* alpha-gallium oxide (space group R-3c), (0001)-oriented surface, 4.5 Å film: PBE+D3(BJ) valence band maximum below the vacuum level 6.2 eV
* KNaAg4S3 (space group Cm): r2SCAN meta-GGA volume 22 Å³/atom